spinel MnFe2O4 (space group Fd-3m)
functional: r²SCAN+rVV10
energy of cohesion: 5.36 eV per atom

spinel Cr<sub>2</sub>MnS<sub>4</sub>
functional: MS2
calculated E<sub>g</sub>: 0.89 eV